Ge(111), with one Br on each top Ge atom, etch step Cl2(g) → Cl (on a further Br) + Cl (on a further Ge), with the surface's Ge-Br parted, which frees BrCl (the first reaction of Cl2 near the Ge-Ge back bond of (*Ge)3GeBr), 1.25 nm² cell | RPBE//r2SCAN+rVV10 (remark: r2SCAN+rVV10 missed its lab check on barriers; another bond may react more easily) | activation energy from the adsorbed state: 2.32 eV | TS energy relative to separated reactants: 2.40 eV | activation energy of the reverse reaction: 2.70 eV | effective barrier, defined as the largest rise from any state to a later state: 2.40 eV
α-cristobalite SiO2(101) with 4.9 single silanols per nm², etch step (*CH2)Si(CH3)3 + HF(g) + NH3(g) → *CH3 + NH3(g) + SiF(CH3)3(g) (HF breaking the last Si-C back bond, with NH3 as the proton's relay), 1.63 nm² cell | HSE06-D3(BJ)//r2SCAN+rVV10 (remark: r2SCAN+rVV10 missed its lab check on barriers; a barrierless path may exist; the saddle covers only part of the step) | activation energy from the adsorbed state: 2.11 eV | barrier height relative to the separated reactants: 0.55 eV | E(TS) − E(adsorbed products): 2.64 eV